With r2SCAN+rVV10 shifted to the HSE06 gap, we obtain for Sr2PbCdCl8 (P2/m) a lowest photon energy with direct absorption coefficient α_dir ≥ 1 μm⁻¹ of 5.13 eV, a computed offset of the absorption onset above the band gap of 0.26 eV, a lowest photon energy with direct absorption coefficient α_dir ≥ 10 μm⁻¹ of 5.42 eV, an α_dir(589 nm) of 0.00 per μm and a photovoltaic efficiency limit of a 0.5 μm film from direct optical transitions of 0.0 %.